Cu3ZnAl2 (space group Imma) by MACE-MPA-0 (machine-learned potential) → energy of formation -0.16 eV/atom
AgIn3Sb3 (space group I4mm) by PET-OMat-S (machine-learned potential) (remark: doubtful: it relaxed to a cell whose proportions differ from the given one's by over 8%) → energy of formation 0.10 eV/atom
SbRhF6 (space group R-3) by DFT (PBEsol) → energy of formation -1.90 eV/atom
Sb2WO6 (space group C2/m) by DFT (PBEsol) → energy of formation -1.70 eV/atom
Sc5Ga3N8 (space group Cmm2) by DFT (PBEsol) → energy of formation -1.33 eV/atom
Mg2SiO4 (space group C2/m) by DFT (PBEsol) → energy of formation -2.70 eV/atom; vs measured: Mg2SiO4 (forsterite, Pnma): formation enthalpy -520.4 kcal/mol (298 K)
MoB-type tungsten monoboride by AM05 (remark: doubtful: it includes the strain energy of another functional's geometry) → energy of formation -0.45 eV/atom; vs measured: formation enthalpy -71.1 kJ/mol, or -0.368 eV/atom (tetragonal, 298 K)
TiPt2S2Se4 (space group Cm) by r2SCAN+D3(BJ) → energy of formation -0.75 eV/atom
Pd4CuAgSn2 (space group P4/nmm) by DFT-LDA (remark: doubtful: it includes the strain energy of another functional's geometry) → energy of formation -0.39 eV/atom
Mg2Hg3S4Se (space group Imm2) by MS-PBEl (remark: doubtful: it includes the strain energy of another functional's geometry) → energy of formation -0.63 eV/atom
GaSb (space group Fm-3m) by r2SCAN meta-GGA → energy of formation 0.06 eV/atom; vs measured: GaSb (F-43m): formation enthalpy -9.9 kcal/mol (298 K)
YZr2Au4Zn (space group R-3m) by TM (remark: doubtful: it includes the strain energy of another functional's geometry) → energy of formation -0.45 eV/atom
BaTeF6 (space group C2) by PET-MAD-S 1.6 (machine-learned potential) → energy of formation -3.00 eV/atom
Al2Se5 (space group C2/m) by r2SCAN+D3(BJ) → energy of formation -0.67 eV/atom
SrPdAl (space group P-62m) by r2SCAN meta-GGA → energy of formation -0.59 eV/atom
VPO5 (space group P4/nmm), started as P4/nmm by DFT-LDA (remark: doubtful: it includes the strain energy of another functional's geometry) → energy of formation -2.57 eV/atom; vs measured: VPO5 (phase not stated): formation enthalpy -1658.5 kJ/mol (298 K)
InGa2NAs2 (space group Imm2) by r2SCAN meta-GGA → energy of formation -0.21 eV/atom
ordered HfS1.2Te0.8 (space group P3m1) by DFT-LDA (remark: doubtful: it includes the strain energy of another functional's geometry) → energy of formation -1.32 eV/atom
MgHg2S3 (space group Cm) by r2SCAN meta-GGA → energy of formation -0.70 eV/atom
CaRuN3 (space group Cmcm) by DFT (PBEsol) → energy of formation -0.25 eV/atom
WCo5 (space group Amm2) by DFT (PBEsol) → energy of formation 0.06 eV/atom
Zn8Se5STe2 (space group F222) by DFT (PBEsol) → energy of formation -0.34 eV/atom
Li3Y3Pd2PtSi3 (space group Cc) by DFT-LDA (remark: doubtful: it includes the strain energy of another functional's geometry) → energy of formation -0.80 eV/atom
Fe4Co3MnB4 (space group Amm2) by DFT (PBEsol) → energy of formation -0.36 eV/atom
ordered Sr0.5Ca0.5N2 (space group C2) by vdW-DF3-opt1 → energy of formation -0.77 eV/atom
Ta3V7FeAl (space group P3m1) by SevenNet-0 (machine-learned potential) → energy of formation -0.14 eV/atom
RbKCsP (space group P63mc) by DFT-LDA → energy of formation -0.33 eV/atom
Ba2SrCaTe4 (space group P2/m) by PET-OMat-S (machine-learned potential) → energy of formation -1.73 eV/atom
LaY3Zn3Ga (space group R-3m), R-3m atomic arrangement with 50% mixed pairs by r2SCAN meta-GGA → energy of formation -0.45 eV/atom
Zr2TiS6 (space group P-31c) by MACE-MPA-0 (machine-learned potential) (remark: doubtful: it includes the strain energy of another functional's geometry) → energy of formation -1.41 eV/atom
HfTiC (space group P4/nmm) by HSE06 hybrid DFT (remark: doubtful: it includes the strain energy of another functional's geometry) → energy of formation -0.36 eV/atom
ScSiS3 (space group P-31m) by DFT-LDA → energy of formation -1.33 eV/atom